compound & space group & system & functional & remark & result \\
\hline
Li$_2$ClF(110) surface & P4/mmm, no. 123 & 21.2-Å-thick slab & r2SCAN & - & surface energy -0.28 J/m2 \\
Fe3Co & Cmmm & (010) surface, 4.0 Å film & PBE & - & density of states within about 0.2 eV of the Fermi level 0.933 states/eV per atom; spin polarisation near the Fermi level -48.22 %; largest spin moment on one atom 2.625 μB \\
InGaSe$_2$ & Cm, no. 8 & freestanding sheet, 4-layer-thick film & r2SCAN+D3(BJ) & doubtful & ionization potential 5.30 eV \\
Mg$_2$Cd$_2$HgSSe$_4$ & Pm, no. 6 & - & PBE & doubtful: it includes the strain energy of another functional's geometry & formation energy -0.80 eV/atom \\